| Compound | Space group | Method | Remark | Result |
|---|---|---|---|---|
| Sr8MnHf7N16 | C2/m | r2SCANh | - | E_f -1.44 eV/atom |
| CeRhCd | P-62m | DFT-r2SCAN | the magnetic order is undecided | maximum atomic magnetic moment μ_max 0.90 μ_B; magnetisation μ0M 0.17 T; magnitude of the spin polarization at the Fermi level 49 % |
| Sc6Zr2O | P-3m1 | DFT-r2SCAN | - | ρ 4.03 g cm⁻³; energy above the lowest-energy combination of other phases 35 meV/atom; cohesive energy of the solid 4.95 eV/atom; DOS at the Fermi level 0.83 per eV per atom |
| Zn3V2O8 | Cmce | DFT-HSE06 | - | net spin moment 0.00 μB per atom |